Simulation summary

a vacancy of In beside an adatom of H in free-standing monolayer InSe | dielectric-dependent range-separated hybrid r2SCAN | stable defect charge q (E_F = midgap) 0.00 e | most positive stable charge state 2 e | lowest thermodynamically stable charge state -2 e
substitutional Zr on the Mo site with an adjacent H adatom in freestanding single-layer 2H-MoTe2 | r2SCAN+rVV10 | stable defect charge q (E_F = midgap) -1 e
substitutional titanium on the tungsten sublattice of a suspended 2H-WSe2 monolayer at 2% compressive biaxial strain | dielectric-dependent range-separated hybrid r2SCAN | stable defect charge q (E_F = midgap) -1 e | most positive stable charge state 1 e | lowest thermodynamically stable charge state -2 e
lone F adatom on free-standing phosphorene-like (puckered) monolayer GeSe | dielectric-dependent range-separated hybrid r2SCAN | stable defect charge q (E_F = midgap) -1 e | most positive stable charge state 1 e | lowest thermodynamically stable charge state -1 e
rhenium atom replacing tin in a free-standing 1T-SnS2 monolayer | rev-vdW-DF2 | stable defect charge q (E_F = midgap) 0.00 e
isolated Ti adatom on a freestanding 2H-phase MoS2 monolayer biaxially stretched by 2% | rev-vdW-DF2 | stable defect charge q (E_F = midgap) 0.00 e